{"formula": "CuTa2O6", "sg": "P-1", "case": "Ti substituting for Ta, 1 in 8", "xc": "DFT-PBEsol", "remark": "not the ground state", "calculated widest gap near the Fermi level [eV]": 1.456, "calculated gap between filled and empty levels [eV]": 0.000, "measured": "undoped CuTa2O6 (phase not stated): band gap 2.4 eV (approximate)"}
{"formula": "orthorhombic CdCu2SiSe4", "sg": "Pmn2_1", "case": "Se-site C (site 2 of 3), 1 out of 16", "xc": "SevenNet-0 (machine-learned potential)", "substitution energy [eV]": 2.85}
{"formula": "orthorhombic ScTe2(100) surface", "sg": "Immm", "case": "11.7 Å thick film", "xc": "DFT-PBEsol", "surface energy [J/m2]": 0.77}
{"formula": "Cs10AgAuO4Te2", "sg": "I4/mmm", "xc": "DFT-PBEsol", "formation energy [eV/atom]": -1.05}